Task: estimate the HSE06@PBE result for ordered Hf0.5Zr0.5O2 [#14].
Answer: theoretical minimum direct band gap 5.757 eV

When CaS (Fm-3m) is measured, the smallest direct gap is 5.3 eV.
Task: estimate the HSE06 result for rock-salt CaS [Fm-3m].
Answer: theoretical minimum direct band gap 4.351 eV

Task: estimate the PBE result for Mn2BiCl [P-6m2].
Answer: theoretical minimum direct band gap 0.288 eV

Q: What does HSE06@PBE give for WMo3S8 [P-6m2]?
A: The theoretical minimum direct band gap is 2.263 eV.

Task: estimate the HSE06@PBE result for ordered BeTe0.25Se0.75 [#215].
Answer: theoretical minimum direct band gap 2.795 eV

Task: estimate the PBE+D3 result for orthorhombic silicon disulfide.
Answer: theoretical minimum direct band gap 2.991 eV

Task: estimate the HSE06@PBE result for ordered Mg0.5Cd0.5O [#129].
Answer: theoretical minimum direct band gap 2.825 eV

Q: What does PBE give for Cu2InGaS4 [I-4] (-1.5% biaxial strain in the (001) plane)?
A: The theoretical minimum direct band gap is 0.361 eV.

Q: What does WC give for ordered Sc0.5Ga0.5N [#166]?
A: The theoretical minimum direct band gap is 2.839 eV.

Task: estimate the r2SCAN result for In4GaAlP6 [#8] (under uniaxial strain of +3% in the [100] direction, other dimensions fixed).
Answer: theoretical minimum direct band gap 1.292 eV

Measurements on InF3 (R-3c) find a band gap of 8.2 eV.
Q: What does HSE06 give for indium(III) fluoride (InF3) [#221]?
A: The theoretical minimum direct band gap is 6.567 eV.

Q: What does HSE06@PBE give for ordered In0.5Ga0.5S0.5Te0.5 [#31] (uniaxial [100] strain of +1.5%)?
A: The theoretical minimum direct band gap is 1.410 eV.

Q: What does HSE06@PBE give for alpha-caesium lead iodide?
A: The theoretical minimum direct band gap is 1.963 eV.

Task: estimate the GW (G₀W₀@PBEsol) result for PbSi3C4 [#156] (uniaxial [11-20] strain of +0.75%).
Answer: theoretical minimum direct band gap 1.762 eV

Task: estimate the PBE result for LaTaO4 [C2/c].
Answer: theoretical minimum direct band gap 4.176 eV

Task: estimate the LDA result for ordered W0.5Mo0.5Te2 [#187] (under +2.4% shear between [1-100] and [0001]).
Answer: theoretical minimum direct band gap 0.914 eV